First-principles data

- a proton bound to O at the 180° domain wall on (100) in polar orthorhombic (Pca21) HfO2, with the tetragonal pattern reversed and the polar layers in register, charge +1, defect at (0.25, 0.75, 0.25) of the non-polar parent's cell, 3-fold O site, one defect per 51 Å² of wall: r2SCAN+rVV10 (remark: not checked against measurements; uncorrected for its images' field, which can attract the wall) defect–domain-wall binding energy (positive = attractive) 0.348 eV, abs(ΔE) between the two domains 0.001 eV
- vacant O site at the 180° domain wall lying in the (010) plane of the polar o-phase (Pca2₁) of HfO₂, reversal of the tetragonal pattern with no offset of the polar layers, giving a local Pbca motif, +2 charge state, defect at (0.25, 0.75, 0.25) referred to the nonpolar parent lattice, oxygen site with 3-fold coordination, wall coverage of one defect per 53 Å²: r2SCAN on r2SCAN+rVV10 geometries (remark: not checked against measurements; uncorrected for its images' field, which can attract the wall) defect–domain-wall binding energy (positive = attractive) -0.003 eV, abs(ΔE) between the two domains 0.001 eV